{"formula": "Nb3ZrSi4", "sg": "Pm, #6", "xc": "PET-MAD-S 1.6 (machine-learned potential)", "bulk modulus [GPa]": 176}
{"formula": "hafnium(IV) sulfide (HfS2)", "sg": "P21/c, #14", "lab value": "HfS2 (P-3m1): bulk modulus = 31.9 GPa", "xc": "SevenNet-0 (machine-learned potential)", "bulk modulus [GPa]": 65}
{"formula": "In2ZnAgPt4", "sg": "P4/mmm, #123", "xc": "PET-OMat-S (machine-learned potential)", "bulk modulus [GPa]": 153}
{"formula": "HgZnSe2", "sg": "P63mc", "case": "on the lattice of HgZnS2", "xc": "Stillinger-Weber (force field)", "bulk modulus [GPa]": 91}
{"formula": "AsB3O6", "sg": "C2", "xc": "DFT (PBEsol)", "bulk modulus [GPa]": 54}
{"formula": "MoWS4", "sg": "P-6m2, #187", "xc": "DFT-LDA", "bulk modulus [GPa]": 69}
{"formula": "MnZn4", "sg": "Im-3m", "xc": "SevenNet-0 (machine-learned potential)", "remark": "not the ground state", "bulk modulus [GPa]": 83}
{"formula": "Ni6SiS2", "sg": "I4mm, #107", "xc": "PET-OMat-S (machine-learned potential)", "bulk modulus [GPa]": 149}